First-principles data

Crystal  Symmetry  Functional  Remark  Result
RuPt2Au  R-3m, No. 166  DFT (r2SCAN)  -  (ρλ)_max (worst transport axis) 9.90 ×10⁻¹⁶ Ω m²
ZnPt(NH3)4(C2O4)2·4H2O  Immm  hybrid DFT (HSE06)  -  calculated VBM–CBM gap 4.71 eV
Fe4Pd15Sb  P4/mmm  DFT (r2SCAN)  -  mean Fe Bader volume 10.9 Å3; mean Pd Bader volume 15.7 Å3; mean Sb Bader volume 16.8 Å3
Y5IrGe2  Pnma, No. 62  DFT (r2SCAN)  -  mean Bader effective charge Q_B of Y 1.50 e; mean Bader effective charge Q_B of Ir -2.98 e; mean Bader effective charge Q_B of Ge -2.25 e
YScIr2Ge4  Immm, No. 71  DFT (r2SCAN)  metallic, and in good metals electrons carry most of the heat  K/μ 2.41; longitudinal acoustic velocity 4.83 km/s; transverse wave speed c_T 2.50 km/s; Debye-averaged speed of sound 2.79 km/s; Debye temp. 316 K; minimum lattice contribution to the thermal conductivity 0.79 W m-1 K-1
Ba3MgTiWO9  P6_3mc, No. 186  DFT (r2SCAN)  -  electric field gradient V_zz at Mg 0.20 ×10²¹ V/m²; asymmetry parameter of the electric field gradient at Mg 0.00; unsigned quadrupole coupling constant (QCC) of Mg 0.979 MHz; highest pure quadrupole resonance frequency of magnesium 0.294 MHz; electric field gradient V_zz at Ti 2.59 ×10²¹ V/m²; asymmetry parameter of the electric field gradient at Ti 0.00
Ca2PdIn  R3m, No. 160  r2SCAN+rVV10  -  plasma frequency ω_p 3.54 eV; rms band velocity at the Fermi level 4.14 ×10⁵ m/s; ρ·λ 18.5 ×10⁻¹⁶ Ω m²; minimum unscreened plasma frequency 1.95 eV; maximum plasma energy ħω_p 4.10 eV; ρλ along the most favorable axis 14.7 ×10⁻¹⁶ Ω m²
Ca2Pd3Bi2  C2/m  DFT (r2SCAN)  -  unscreened Drude plasma frequency ħω_p 3.79 eV; lowest principal unscreened plasma frequency 2.61 eV; lowest volume plasmon energy E_p 11.78 eV; localized surface plasmon resonance quality factor −ε_1/ε_2 at 633 nm 0.02; solar energy absorption of an opaque layer 47 %; T_lum (film thickness 10 nm) 35 %
Ca3ScMg4  P4/mmm, No. 123  DFT (r2SCAN)  -  density of electronic states at ε_F 0.78 per eV per atom
CaPdSn2  Cmcm, No. 63  DFT (r2SCAN)  -  reflectance at 450 nm 52 %; reflectance at 550 nm 51 %; reflectance at 633 nm 50 %; reflectance at 650 nm 50 %
TlMnInBr6  P-31c, No. 163  r2SCAN+U+rVV10  -  V/N 32.8 Å³ per atom
Pt5TlP  P4/mmm, No. 123  DFT (r2SCAN)  -  P 3p PDOS per atom integrated over occupied states 3.4; occupied P 3p band centre relative to E_F -6.45 eV
LaPtCu4  P-6m2, No. 187  DFT (r2SCAN)  metallic, and in good metals electrons carry most of the heat  electronic thermal conductivity LσT at 300 K (Wiedemann–Franz) 37 W m-1 K-1; K/μ 3.13; longitudinal acoustic velocity 4.22 km/s; transverse wave speed c_T 2.00 km/s; Debye-averaged speed of sound 2.25 km/s; Debye temp. 264 K; minimum lattice contribution to the thermal conductivity 0.71 W m-1 K-1
Rb3MgI5  I4/mcm, No. 140  r2SCAN+rVV10  -  V/N 42.5 Å³ per atom
Zr3IrAu2Al3  P-62m, No. 189  DFT (r2SCAN)  -  Zr 4d PDOS per atom integrated over occupied states 3.0; occupied Zr 4d band centre relative to E_F -2.20 eV; Ir 5d PDOS per atom integrated over occupied states 8.0; occupied Ir 5d band centre relative to E_F -3.30 eV; Au 5d PDOS per atom integrated over occupied states 9.4; occupied Au 5d band centre relative to E_F -5.63 eV
Pt7ZnGe2  I4/mmm, No. 139  DFT (r2SCAN)  -  mean Pt Bader volume 18.2 Å3; mean Zn Bader volume 10.1 Å3; mean Ge Bader volume 10.7 Å3
Tl2Ag2USe4  C2/m, No. 12  hybrid DFT (HSE06)  -  calculated minimum vertical gap between the valence and conduction bands 1.85 eV
SrIr2Sb2  C2/m  DFT (r2SCAN)  -  density of electronic states at ε_F 0.34 per eV per atom
PdPt9Cu2  P4/mmm  DFT (r2SCAN)  -  (ρλ)_max (worst transport axis) 8.91 ×10⁻¹⁶ Ω m²
TiCrP  P-62m, No. 189  DFT (r2SCAN)  -  wavelength of the dip in reflectivity 550 nm; reflectance at the local minimum of the reflection spectrum 56 %
ZnInAlF6  Imma  r2SCAN with spin–orbit coupling  -  r²SCAN energy gap with spin-orbit interaction 4.30 eV
InGaF4  Cmcm, No. 63  DFT (r2SCAN)  -  ΔH_f -2.53 eV/atom
NaPb2LaSe4  P2/m, No. 10  r2SCAN+rVV10 shifted to the HSE06 gap  -  refractive index n (λ → ∞) 2.92; ε_inf 8.51; n(589 nm) 3.30; long-wavelength refractive-index anisotropy 0.124; birefringence value (Δn) at λ = 589 nm 0.162; photon energy at which the direct absorption coefficient reaches 1 μm⁻¹ 2.52 eV
Ni13Ga2  P-1, No. 2  DFT (r2SCAN)  -  plasma frequency ω_p 4.76 eV; rms band velocity at the Fermi level 3.08 ×10⁵ m/s; ρ·λ 9.87 ×10⁻¹⁶ Ω m²; minimum unscreened plasma frequency 4.52 eV; maximum plasma energy ħω_p 4.95 eV; ρλ along the most favorable axis 8.63 ×10⁻¹⁶ Ω m²